Computed values

Calculations on barium tetragermanate-type BaSi<sub>4</sub>O<sub>9</sub> (space group P321, No. 150) with DFT (r2SCAN) yield a single-axis rms displacement u<sub>rms</sub> (Ba, 298 K) of 0.089 Å, a single-axis rms displacement u<sub>rms</sub> (Si, 298 K) of 0.059 Å and a single-axis rms displacement u<sub>rms</sub> (O, 298 K) of 0.075 Å. With DFT (r2SCAN), we obtain for CuFeSe2 (space group P-42m) a single-axis rms displacement u<sub>rms</sub> (Cu, 298 K) of 0.125 Å, a single-axis rms displacement u<sub>rms</sub> (Fe, 298 K) of 0.106 Å and a single-axis rms displacement u<sub>rms</sub> (Se, 298 K) of 0.107 Å. With DFT (r2SCAN), we obtain for Cu4NiSi2S7 (space group P1) a single-axis rms displacement u<sub>rms</sub> (Cu, 298 K) of 0.116 Å, a single-axis rms displacement u<sub>rms</sub> (Ni, 298 K) of 0.096 Å, a single-axis rms displacement u<sub>rms</sub> (Si, 298 K) of 0.082 Å and a single-axis rms displacement u<sub>rms</sub> (S, 298 K) of 0.087 Å. With DFT (r2SCAN), we obtain for triclinic BaLa<sub>2</sub>(TeO<sub>6</sub>)(O<sub>2</sub>) (space group P-1, No. 2) a single-axis rms displacement u<sub>rms</sub> (Ba, 298 K) of 0.120 Å, a single-axis rms displacement u<sub>rms</sub> (La, 298 K) of 0.082 Å, a single-axis rms displacement u<sub>rms</sub> (Te, 298 K) of 0.075 Å and a single-axis rms displacement u<sub>rms</sub> (O, 298 K) of 0.124 Å. Calculations on NiInCr4Se8 (space group F-43m) with DFT (r2SCAN) yield a single-axis rms displacement u<sub>rms</sub> (Ni, 298 K) of 0.102 Å, a single-axis rms displacement u<sub>rms</sub> (In, 298 K) of 0.091 Å, a single-axis rms displacement u<sub>rms</sub> (Cr, 298 K) of 0.085 Å and a single-axis rms displacement u<sub>rms</sub> (Se, 298 K) of 0.086 Å. Calculations on SrRuF6 (space group P-1) with DFT (r2SCAN) yield a single-axis rms displacement u<sub>rms</sub> (Sr, 298 K) of 0.107 Å, a single-axis rms displacement u<sub>rms</sub> (Ru, 298 K) of 0.083 Å and a single-axis rms displacement u<sub>rms</sub> (F, 298 K) of 0.122 Å. Calculations on rhombohedral CaRhF<sub>6</sub> (space group R-3, No. 148) with DFT (r2SCAN) yield a single-axis rms displacement u<sub>rms</sub> (Ca, 298 K) of 0.141 Å, a single-axis rms displacement u<sub>rms</sub> (Rh, 298 K) of 0.119 Å and a single-axis rms displacement u<sub>rms</sub> (F, 298 K) of 0.167 Å. With r2SCAN+rVV10, we obtain for 2H-CrSe<sub>2</sub> a single-axis rms displacement u<sub>rms</sub> (Cr, 298 K) of 0.084 Å and a single-axis rms displacement u<sub>rms</sub> (Se, 298 K) of 0.089 Å. With r2SCAN+rVV10, we obtain for SrTeO3·H2O (space group P21/c) a single-axis rms displacement u<sub>rms</sub> (Sr, 298 K) of 0.104 Å, a single-axis rms displacement u<sub>rms</sub> (H, 298 K) of 0.170 Å, a single-axis rms displacement u<sub>rms</sub> (Te, 298 K) of 0.097 Å and a single-axis rms displacement u<sub>rms</sub> (O, 298 K) of 0.135 Å. Calculations on Ca2MnSbO6 (space group P21/m) with r2SCAN+U yield a single-axis rms displacement u<sub>rms</sub> (Ca, 298 K) of 0.083 Å, a single-axis rms displacement u<sub>rms</sub> (Mn, 298 K) of 0.064 Å, a single-axis rms displacement u<sub>rms</sub> (Sb, 298 K) of 0.053 Å and a single-axis rms displacement u<sub>rms</sub> (O, 298 K) of 0.082 Å. Calculations on famatinite-type Cu<sub>3</sub>AsSe<sub>4</sub> with DFT (r2SCAN) yield a single-axis rms displacement u<sub>rms</sub> (Cu, 298 K) of 0.128 Å, a single-axis rms displacement u<sub>rms</sub> (As, 298 K) of 0.095 Å and a single-axis rms displacement u<sub>rms</sub> (Se, 298 K) of 0.105 Å. With DFT (r2SCAN), we obtain for tetragonal inverse spinel Zn<sub>2</sub>GeO<sub>4</sub> a single-axis rms displacement u<sub>rms</sub> (Zn, 298 K) of 0.074 Å, a single-axis rms displacement u<sub>rms</sub> (Ge, 298 K) of 0.058 Å and a single-axis rms displacement u<sub>rms</sub> (O, 298 K) of 0.070 Å. Calculations on triclinic ZnNi<sub>9</sub>O<sub>10</sub> (space group P-1, No. 2) with r2SCAN+U yield a single-axis rms displacement u<sub>rms</sub> (Zn, 298 K) of 0.068 Å, a single-axis rms displacement u<sub>rms</sub> (Ni, 298 K) of 0.060 Å and a single-axis rms displacement u<sub>rms</sub> (O, 298 K) of 0.069 Å. Calculations on monoclinic FeP<sub>2</sub>O<sub>7</sub> (space group P2<sub>1</sub>/m, No. 11) with r2SCAN+U yield a single-axis rms displacement u<sub>rms</sub> (Fe, 298 K) of 0.091 Å, a single-axis rms displacement u<sub>rms</sub> (P, 298 K) of 0.086 Å and a single-axis rms displacement u<sub>rms</sub> (O, 298 K) of 0.128 Å. With DFT (r2SCAN), we obtain for trigonal MgZrTeO<sub>6</sub> (space group P-31c, No. 163) a single-axis rms displacement u<sub>rms</sub> (Mg, 298 K) of 0.092 Å, a single-axis rms displacement u<sub>rms</sub> (Zr, 298 K) of 0.086 Å, a single-axis rms displacement u<sub>rms</sub> (Te, 298 K) of 0.061 Å and a single-axis rms displacement u<sub>rms</sub> (O, 298 K) of 0.080 Å. Calculations on hexagonal MgSe (space group P6<sub>3</sub>/m, No. 176) with r2SCAN+rVV10 yield a single-axis rms displacement u<sub>rms</sub> (Mg, 298 K) of 0.140 Å and a single-axis rms displacement u<sub>rms</sub> (Se, 298 K) of 0.138 Å.